Calculated properties

* gaseous GaF3(OMe2), name: (dimethyl ether)trifluorogallium: binary-encounter-Bethe (BEB) theory on Hartree-Fock orbitals with an ωB97M-V threshold (remark: not checked against measurements) electron-impact ionization rate coefficient (Maxwellian electrons, kT = 2 eV) 3.8e-17 m³/s, electron-impact ionization rate coefficient (Maxwellian electrons, kT = 3 eV) 5.7e-16 m³/s, electron-impact ionization rate coefficient (Maxwellian electrons, kT = 5 eV) 6.2e-15 m³/s, electron-impact ionization rate coefficient (Maxwellian electrons, kT = 10 eV) 4.9e-14 m³/s
* gaseous CHF2CF2CH2F, name: 1,1,2,2,3-pentafluoropropane: binary-encounter-Bethe (BEB) theory on Hartree-Fock orbitals with an ωB97M-V threshold (remark: not checked against measurements; its ionization threshold is unsure) electron-impact ionization rate coefficient (Maxwellian electrons, kT = 2 eV) 2.4e-17 m³/s, electron-impact ionization rate coefficient (Maxwellian electrons, kT = 3 eV) 3.5e-16 m³/s, electron-impact ionization rate coefficient (Maxwellian electrons, kT = 5 eV) 4.1e-15 m³/s, electron-impact ionization rate coefficient (Maxwellian electrons, kT = 10 eV) 3.6e-14 m³/s
* gaseous InMe2(StBu), name: (tert-butanethiolato)dimethylindium: binary-encounter-Bethe (BEB) theory on Hartree-Fock orbitals with an ωB97M-V threshold (remark: not checked against measurements) electron-impact ionization rate coefficient (Maxwellian electrons, kT = 2 eV) 8.5e-16 m³/s, electron-impact ionization rate coefficient (Maxwellian electrons, kT = 3 eV) 5.9e-15 m³/s, electron-impact ionization rate coefficient (Maxwellian electrons, kT = 5 eV) 3.5e-14 m³/s, electron-impact ionization rate coefficient (Maxwellian electrons, kT = 10 eV) 1.7e-13 m³/s
* gaseous ZrCl(OH), name: chloro(hydroxo)zirconium: binary-encounter-Bethe (BEB) theory on Hartree-Fock orbitals with an ωB97M-V threshold (remark: not checked against measurements; its ionization threshold is unsure; Hartree-Fock's electronic state may differ from DFT's; a ground state's spin is unsure) electron-impact ionization rate coefficient (Maxwellian electrons, kT = 2 eV) 9.2e-16 m³/s, electron-impact ionization rate coefficient (Maxwellian electrons, kT = 3 eV) 4.6e-15 m³/s, electron-impact ionization rate coefficient (Maxwellian electrons, kT = 5 eV) 2.1e-14 m³/s, electron-impact ionization rate coefficient (Maxwellian electrons, kT = 10 eV) 8.5e-14 m³/s
* gaseous PtF3, name: platinum trifluoride: binary-encounter-Bethe (BEB) theory on Hartree-Fock orbitals with an ωB97M-V threshold (remark: not checked against measurements; Hartree-Fock's electronic state may differ from DFT's) electron-impact ionization rate coefficient (Maxwellian electrons, kT = 2 eV) 2e-17 m³/s, electron-impact ionization rate coefficient (Maxwellian electrons, kT = 3 eV) 3.2e-16 m³/s, electron-impact ionization rate coefficient (Maxwellian electrons, kT = 5 eV) 3.6e-15 m³/s, electron-impact ionization rate coefficient (Maxwellian electrons, kT = 10 eV) 3e-14 m³/s
* gaseous Nb(OEt), name: ethoxoniobium: binary-encounter-Bethe (BEB) theory on Hartree-Fock orbitals with an ωB97M-V threshold (remark: not checked against measurements; Hartree-Fock's electronic state may differ from DFT's) electron-impact ionization rate coefficient (Maxwellian electrons, kT = 2 eV) 1.6e-15 m³/s, electron-impact ionization rate coefficient (Maxwellian electrons, kT = 3 eV) 7.1e-15 m³/s, electron-impact ionization rate coefficient (Maxwellian electrons, kT = 5 eV) 2.9e-14 m³/s, electron-impact ionization rate coefficient (Maxwellian electrons, kT = 10 eV) 1.1e-13 m³/s
* gaseous SnHI2, name: hydridodiiodotin: binary-encounter-Bethe (BEB) theory on Hartree-Fock orbitals with an ωB97M-V threshold (remark: not checked against measurements) electron-impact ionization rate coefficient (Maxwellian electrons, kT = 2 eV) 8.7e-16 m³/s, electron-impact ionization rate coefficient (Maxwellian electrons, kT = 3 eV) 6e-15 m³/s, electron-impact ionization rate coefficient (Maxwellian electrons, kT = 5 eV) 3.3e-14 m³/s, electron-impact ionization rate coefficient (Maxwellian electrons, kT = 10 eV) 1.4e-13 m³/s
* gaseous LaOBr, name: bromooxolanthanum: binary-encounter-Bethe (BEB) theory on Hartree-Fock orbitals with an ωB97M-V threshold (remark: not checked against measurements; Hartree-Fock's electronic state may differ from DFT's) electron-impact ionization rate coefficient (Maxwellian electrons, kT = 2 eV) 5.8e-16 m³/s, electron-impact ionization rate coefficient (Maxwellian electrons, kT = 3 eV) 4.1e-15 m³/s, electron-impact ionization rate coefficient (Maxwellian electrons, kT = 5 eV) 2.2e-14 m³/s, electron-impact ionization rate coefficient (Maxwellian electrons, kT = 10 eV) 9.7e-14 m³/s
* gaseous SiHMe2, name: hydridodimethylsilicon: binary-encounter-Bethe (BEB) theory on Hartree-Fock orbitals with an ωB97M-V threshold (remark: not checked against measurements) electron-impact ionization rate coefficient (Maxwellian electrons, kT = 2 eV) 5.4e-16 m³/s, electron-impact ionization rate coefficient (Maxwellian electrons, kT = 3 eV) 3.1e-15 m³/s, electron-impact ionization rate coefficient (Maxwellian electrons, kT = 5 eV) 1.6e-14 m³/s, electron-impact ionization rate coefficient (Maxwellian electrons, kT = 10 eV) 7.5e-14 m³/s
* gaseous SiF(NH2)2, name: diamidofluorosilicon: binary-encounter-Bethe (BEB) theory on Hartree-Fock orbitals with an ωB97M-V threshold (remark: not checked against measurements) electron-impact ionization rate coefficient (Maxwellian electrons, kT = 2 eV) 3.4e-16 m³/s, electron-impact ionization rate coefficient (Maxwellian electrons, kT = 3 eV) 2e-15 m³/s, electron-impact ionization rate coefficient (Maxwellian electrons, kT = 5 eV) 1.1e-14 m³/s, electron-impact ionization rate coefficient (Maxwellian electrons, kT = 10 eV) 5.6e-14 m³/s
* gaseous W(CO)2(NH3), name: amminedicarbonyltungsten: binary-encounter-Bethe (BEB) theory on Hartree-Fock orbitals with an ωB97M-V threshold (remark: not checked against measurements; Hartree-Fock's electronic state may differ from DFT's) electron-impact ionization rate coefficient (Maxwellian electrons, kT = 2 eV) 1.7e-15 m³/s, electron-impact ionization rate coefficient (Maxwellian electrons, kT = 3 eV) 7.9e-15 m³/s, electron-impact ionization rate coefficient (Maxwellian electrons, kT = 5 eV) 3.3e-14 m³/s, electron-impact ionization rate coefficient (Maxwellian electrons, kT = 10 eV) 1.3e-13 m³/s
* gaseous Ni(CO)3(py), name: tricarbonyl(pyridine)nickel: binary-encounter-Bethe (BEB) theory on Hartree-Fock orbitals with an ωB97M-V threshold (remark: not checked against measurements; its ionization threshold is unsure; Hartree-Fock's electronic state may differ from DFT's) electron-impact ionization rate coefficient (Maxwellian electrons, kT = 2 eV) 7.3e-16 m³/s, electron-impact ionization rate coefficient (Maxwellian electrons, kT = 3 eV) 4.3e-15 m³/s, electron-impact ionization rate coefficient (Maxwellian electrons, kT = 5 eV) 2.4e-14 m³/s, electron-impact ionization rate coefficient (Maxwellian electrons, kT = 10 eV) 1.3e-13 m³/s
* gaseous GeF4(PMe3), name: tetrafluoro(trimethylphosphine)germanium: binary-encounter-Bethe (BEB) theory on Hartree-Fock orbitals with an ωB97M-V threshold (remark: not checked against measurements) electron-impact ionization rate coefficient (Maxwellian electrons, kT = 2 eV) 1.2e-16 m³/s, electron-impact ionization rate coefficient (Maxwellian electrons, kT = 3 eV) 1.3e-15 m³/s, electron-impact ionization rate coefficient (Maxwellian electrons, kT = 5 eV) 1.2e-14 m³/s, electron-impact ionization rate coefficient (Maxwellian electrons, kT = 10 eV) 8.1e-14 m³/s
* gaseous c-C4H2F4, name: 3,3,4,4-tetrafluorocyclobutene: binary-encounter-Bethe (BEB) theory on Hartree-Fock orbitals with an ωB97M-V threshold (remark: not checked against measurements) electron-impact ionization rate coefficient (Maxwellian electrons, kT = 2 eV) 5e-17 m³/s, electron-impact ionization rate coefficient (Maxwellian electrons, kT = 3 eV) 6e-16 m³/s, electron-impact ionization rate coefficient (Maxwellian electrons, kT = 5 eV) 5.6e-15 m³/s, electron-impact ionization rate coefficient (Maxwellian electrons, kT = 10 eV) 4.2e-14 m³/s
* gaseous Hf(SH)4, name: tetrakis(sulfanyl)hafnium: binary-encounter-Bethe (BEB) theory on Hartree-Fock orbitals with an ωB97M-V threshold (remark: not checked against measurements; Hartree-Fock's electronic state may differ from DFT's) electron-impact ionization rate coefficient (Maxwellian electrons, kT = 2 eV) 6.2e-16 m³/s, electron-impact ionization rate coefficient (Maxwellian electrons, kT = 3 eV) 5.1e-15 m³/s, electron-impact ionization rate coefficient (Maxwellian electrons, kT = 5 eV) 3.2e-14 m³/s, electron-impact ionization rate coefficient (Maxwellian electrons, kT = 10 eV) 1.5e-13 m³/s
* gaseous SnCl2(NHMe2), name: dichloro(dimethylamine)tin: binary-encounter-Bethe (BEB) theory on Hartree-Fock orbitals with an ωB97M-V threshold (remark: not checked against measurements) electron-impact ionization rate coefficient (Maxwellian electrons, kT = 2 eV) 5.6e-16 m³/s, electron-impact ionization rate coefficient (Maxwellian electrons, kT = 3 eV) 4.2e-15 m³/s, electron-impact ionization rate coefficient (Maxwellian electrons, kT = 5 eV) 2.6e-14 m³/s, electron-impact ionization rate coefficient (Maxwellian electrons, kT = 10 eV) 1.3e-13 m³/s
* gaseous Ru(allyl)Br(CO)2, name: (allyl)bromodicarbonylruthenium: binary-encounter-Bethe (BEB) theory on Hartree-Fock orbitals with an ωB97M-V threshold (remark: not checked against measurements; Hartree-Fock's electronic state may differ from DFT's) electron-impact ionization rate coefficient (Maxwellian electrons, kT = 2 eV) 7.6e-16 m³/s, electron-impact ionization rate coefficient (Maxwellian electrons, kT = 3 eV) 5.1e-15 m³/s, electron-impact ionization rate coefficient (Maxwellian electrons, kT = 5 eV) 2.9e-14 m³/s, electron-impact ionization rate coefficient (Maxwellian electrons, kT = 10 eV) 1.4e-13 m³/s
* gaseous ZnMe2(PH3), name: dimethyl(phosphine)zinc: binary-encounter-Bethe (BEB) theory on Hartree-Fock orbitals with an ωB97M-V threshold (remark: not checked against measurements) electron-impact ionization rate coefficient (Maxwellian electrons, kT = 2 eV) 4.1e-16 m³/s, electron-impact ionization rate coefficient (Maxwellian electrons, kT = 3 eV) 3.2e-15 m³/s, electron-impact ionization rate coefficient (Maxwellian electrons, kT = 5 eV) 2e-14 m³/s, electron-impact ionization rate coefficient (Maxwellian electrons, kT = 10 eV) 1e-13 m³/s
* gaseous GeH2(GeH3), name: (germyl)dihydridogermanium: binary-encounter-Bethe (BEB) theory on Hartree-Fock orbitals with an ωB97M-V threshold (remark: not checked against measurements) electron-impact ionization rate coefficient (Maxwellian electrons, kT = 2 eV) 5.1e-16 m³/s, electron-impact ionization rate coefficient (Maxwellian electrons, kT = 3 eV) 3.3e-15 m³/s, electron-impact ionization rate coefficient (Maxwellian electrons, kT = 5 eV) 1.8e-14 m³/s, electron-impact ionization rate coefficient (Maxwellian electrons, kT = 10 eV) 8.1e-14 m³/s
* gaseous In(PH3), name: (phosphine)indium: binary-encounter-Bethe (BEB) theory on Hartree-Fock orbitals with an ωB97M-V threshold (remark: not checked against measurements) electron-impact ionization rate coefficient (Maxwellian electrons, kT = 2 eV) 3.5e-15 m³/s, electron-impact ionization rate coefficient (Maxwellian electrons, kT = 3 eV) 1.2e-14 m³/s, electron-impact ionization rate coefficient (Maxwellian electrons, kT = 5 eV) 3.9e-14 m³/s, electron-impact ionization rate coefficient (Maxwellian electrons, kT = 10 eV) 1.2e-13 m³/s
* gaseous Zn(vinyl)2, name: divinylzinc: binary-encounter-Bethe (BEB) theory on Hartree-Fock orbitals with an ωB97M-V threshold (remark: not checked against measurements) electron-impact ionization rate coefficient (Maxwellian electrons, kT = 2 eV) 4.7e-16 m³/s, electron-impact ionization rate coefficient (Maxwellian electrons, kT = 3 eV) 3.4e-15 m³/s, electron-impact ionization rate coefficient (Maxwellian electrons, kT = 5 eV) 2e-14 m³/s, electron-impact ionization rate coefficient (Maxwellian electrons, kT = 10 eV) 9.3e-14 m³/s
* gaseous OsH2, name: osmium dihydride: binary-encounter-Bethe (BEB) theory on Hartree-Fock orbitals with an ωB97M-V threshold (remark: not checked against measurements; Hartree-Fock's electronic state may differ from DFT's) electron-impact ionization rate coefficient (Maxwellian electrons, kT = 2 eV) 3.9e-16 m³/s, electron-impact ionization rate coefficient (Maxwellian electrons, kT = 3 eV) 2.7e-15 m³/s, electron-impact ionization rate coefficient (Maxwellian electrons, kT = 5 eV) 1.5e-14 m³/s, electron-impact ionization rate coefficient (Maxwellian electrons, kT = 10 eV) 6.5e-14 m³/s
* gaseous InH3(PMe3), name: trihydrido(trimethylphosphine)indium: binary-encounter-Bethe (BEB) theory on Hartree-Fock orbitals with an ωB97M-V threshold (remark: not checked against measurements) electron-impact ionization rate coefficient (Maxwellian electrons, kT = 2 eV) 6.7e-16 m³/s, electron-impact ionization rate coefficient (Maxwellian electrons, kT = 3 eV) 4.6e-15 m³/s, electron-impact ionization rate coefficient (Maxwellian electrons, kT = 5 eV) 2.7e-14 m³/s, electron-impact ionization rate coefficient (Maxwellian electrons, kT = 10 eV) 1.3e-13 m³/s
* gaseous Hf(tBu)(OMe)3, name: (tert-butyl)trimethoxohafnium: binary-encounter-Bethe (BEB) theory on Hartree-Fock orbitals with an ωB97M-V threshold (remark: not checked against measurements; Hartree-Fock's electronic state may differ from DFT's) electron-impact ionization rate coefficient (Maxwellian electrons, kT = 2 eV) 7.3e-16 m³/s, electron-impact ionization rate coefficient (Maxwellian electrons, kT = 3 eV) 5.2e-15 m³/s, electron-impact ionization rate coefficient (Maxwellian electrons, kT = 5 eV) 3.3e-14 m³/s, electron-impact ionization rate coefficient (Maxwellian electrons, kT = 10 eV) 1.8e-13 m³/s